Simulation summary

KGd(CO3)2 in C2/c / r²SCAN+rVV10 / formation energy -2.33 eV per atom